DFT-PBEsol run on rhombohedral CaHgBr2 (R-3m) finished: hole effective mass mh* harmonically averaged over directions = 1.367 m_0, elastic constant C11 = 19.92 GPa, elastic constant C12 = 4.55 GPa, elastic constant C13 = 1.13 GPa, elastic constant C33 = 6.71 GPa
DFT-HSE06 run on cubic Sr2ZrPdO6 (Fm-3m) (remark: doubtful) finished: hole effective mass mh* harmonically averaged over directions = 2.205 m_0
MS0 run on trigonal CaSn2Te3 (P-3m1) finished: hole effective mass mh* harmonically averaged over directions = 0.121 m_0
DFT-r2SCAN run on LiMgP (R-3m) finished: hole effective mass mh* harmonically averaged over directions = 0.469 m_0
DFT-r2SCAN run on Mg2BeCd3Te6 (P3m1) finished: hole effective mass mh* harmonically averaged over directions = 0.349 m_0
r²SCAN+D4 run on tetragonal NaCd2InS4 (I-42m) finished: hole effective mass mh* harmonically averaged over directions = 0.523 m_0
AM05 run on monoclinic AlInGaBAs4 (Pm) (remark: doubtful) finished: hole effective mass mh* harmonically averaged over directions = 0.107 m_0
TM run on orthorhombic ordered BeSe0.5S0.5 (Cmmm) finished: hole effective mass mh* harmonically averaged over directions = 0.618 m_0, mixing energy relative to BeS and BeSe in the P42/mnm structure = 6.891 meV per atom
rVV10 run on monoclinic Bi4Se3STe2 (Pm) finished: hole effective mass mh* harmonically averaged over directions = 0.238 m_0, maximum zone-centre phonon frequency ω_max of the modelled cell = 199.6 1/cm, mixing energy relative to Bi2Se2Te and Bi2S2Te in the R-3m structure = 0.662 meV per atom
DFT-r2SCAN run on monoclinic Ca5As5P3 (Cm) finished: hole effective mass mh* harmonically averaged over directions = 0.606 m_0, maximum zone-centre phonon frequency ω_max of the modelled cell = 456.2 1/cm, mixing energy relative to Ca5P8 and Ca5As8 in the C2/m structure = -16.79 meV per atom
DFT-r2SCAN run on BaSrMgTe3 (Cmcm) finished: hole effective mass mh* harmonically averaged over directions = 0.537 m_0
DFT-PBEsol run on tetragonal Cs2HgS2 (I4/mmm) finished: hole effective mass mh* harmonically averaged over directions = 1.224 m_0, polycrystalline shear modulus in the Voigt-Reuss-Hill approximation = 3.93 GPa, E_VRH = 10.80 GPa, elastic constant C11 = 21.43 GPa, elastic constant C12 = 12.84 GPa